Simulation summary

Task: estimate the r2SCAN meta-GGA result for a (0 1 1)-oriented surface of V<sub>5</sub>AlC<sub>2</sub> (Immm).
Answer: surface energy 2.57 J/m2

Task: estimate the r2SCAN+rVV10 result for a (0 1 0)-oriented surface of olivine-type Ca<sub>2</sub>SiSe<sub>4</sub>.
Answer: surface energy 0.69 J/m2

Task: estimate the r2SCAN meta-GGA result for the (103) surface of NaAu4In2 (I4/mmm) (remark: perhaps lowered by a distortion).
Answer: surface energy 0.54 J/m2

Task: estimate the r2SCAN+rVV10 result for a (0 1 0)-oriented surface of SrCa<sub>3</sub>Mg<sub>4</sub>Si<sub>8</sub>O<sub>24</sub> (P2) (remark: may be polar).
Answer: surface energy 2.61 J/m2

Task: estimate the r2SCAN+rVV10 result for a (11-20)-oriented surface of Cd<sub>3</sub>TeSe<sub>2</sub> (P3m1).
Answer: surface energy 0.37 J/m2

Q: What does r2SCAN meta-GGA give for the (100) surface of V4O9 (Pnma)?
A: The surface energy is 0.37 J/m2.

Q: What does r2SCAN meta-GGA give for the (001) surface of HfFe6Al6 (Immm)?
A: The surface energy is 2.13 J/m2.

Q: What does r2SCAN meta-GGA give for the (110) surface of Mg2Si (Fm-3m)?
A: The surface energy is 0.86 J/m2.

Task: estimate the r2SCAN meta-GGA result for a (2 0 1)-oriented surface of Y<sub>5</sub>Au<sub>2</sub> (C2/c).
Answer: surface energy 1.21 J/m2

Q: What does r2SCAN meta-GGA give for a (1 0 -1)-oriented surface of double perovskite Sr<sub>2</sub>ZnWO<sub>6</sub> (P2<sub>1</sub>/c)?
A: The surface energy is 1.02 J/m2.

Task: estimate the r2SCAN+rVV10 result for a (0 1 -1)-oriented surface of Au<sub>2</sub>SiF<sub>8</sub> (P-1).
Answer: surface energy 0.16 J/m2

Q: What does r2SCAN meta-GGA give for the (102) surface of tetragonal MgCu2SiTe4 (I-42m)?
A: The surface energy is 0.40 J/m2.

Task: estimate the r2SCAN meta-GGA result for the (011) surface of Ni4SnAs3 (Imm2) (no spin).
Answer: surface energy 0.92 J/m2

Q: What does r2SCAN meta-GGA give for the (114) surface of CaWO4 (I41/a)?
A: The surface energy is 0.68 J/m2.

Task: estimate the r2SCAN meta-GGA result for the (10-11) surface of HfNiGa (P-62m) (no spin).
Answer: surface energy 2.11 J/m2

Task: estimate the r2SCAN meta-GGA result for a (2 1 0)-oriented surface of Ti<sub>6</sub>C<sub>2</sub>N (P4<sub>2</sub>/mnm).
Answer: surface energy 2.42 J/m2